{"formula": "VCrAl", "sg": "P-3m1", "xc": "r²SCAN", "density [g/cm³]": 5.06, "cohesive energy [eV/atom]": 4.12, "states at Fermi level [per eV per atom]": 0.34}
{"formula": "Li2Ti2VN5", "sg": "P2_1/c", "xc": "r²SCAN", "volume [Å³ per atom]": 10.8}
{"formula": "InRhO2(OH)2 (11-1)", "sg": "Pm", "xc": "r2SCAN+rVV10", "remark": "may be polar", "surface energy [J/m²]": 1.64}
{"formula": "NaAgF4", "sg": "I4/mcm", "case": "species: F2, floor: F2 1.2", "xc": "r2SCANh", "energy to give off F2 [eV per molecule]": 2.49, "mass that the first step gives off as F2 [%]": 9.2}
{"formula": "Ba2MnF7", "sg": "P2_1", "xc": "r2SCAN+U", "remark": "the magnetic order is undecided", "largest atomic moment [μB]": 3.26, "magnetisation [T]": 0.29, "lead of parallel spins over the best other order [meV per magnetic atom]": 0.0}
{"formula": "ZnNbN", "sg": "P3m1", "case": "no spin", "xc": "r²SCAN", "calculated band gap [eV]": 0.00}
{"formula": "CaBe4CN2", "sg": "R-3m", "xc": "r²SCAN", "shear modulus [GPa]": 173, "Young's modulus [GPa]": 393}
{"formula": "MgSi7As2", "sg": "I-4m2", "xc": "r2SCAN+rVV10", "volume [Å³ per atom]": 21.3}
{"formula": "ZrNbMoN5", "sg": "Pnma", "case": "no spin", "xc": "r²SCAN", "volume [Å³ per atom]": 13.3}
{"formula": "CoNi5Si4", "sg": "P2_1/m", "xc": "r²SCAN", "remark": "the magnetic order is undecided", "largest atomic moment [μB]": 0.58, "magnetisation [T]": 0.00, "size of the spin polarisation at Fermi level [%]": 0.00, "lead of parallel spins over the best other order [meV per magnetic atom]": -4}
{"formula": "TaMo2C2", "sg": "P6_3/mmc", "xc": "r²SCAN", "volume [Å³ per atom]": 12.1}
{"formula": "gamma-molybdenum monocarbide", "xc": "PBEsol+DMFT at 600 K with a fixed double counting", "magnetic ions' share of the states at the poorer edge of the gap by DMFT, taken as 0 if there is no gap or a wide band sets it [%]": 0.00}